1. Nb4N3 (space group I4/mmm), Ga diffusing by the vacancy mechanism, on Nb's site, paired with a vacancy of Nb: RPBE on r2SCAN geometries (remark: the same calculation in r2SCAN missed its lab check) activation energy of diffusion at a fixed vacancy concentration 3.01 eV
2. alpha-Al2O3 (space group R-3c), C on O's site next to Zn on Al's site, in its lowest form at each charge: DD-r2SCAN (remark: its two charges lie on unlike sites or axes; not checked against measurements) (-1/+1) charge transition level above the VBM 4.28 eV, pressure dependence of the (+1/-1) level above EV, d(ET − EV)/dP 6 meV/GPa, d[EC − ε(+1/-1)]/dP 44 meV/GPa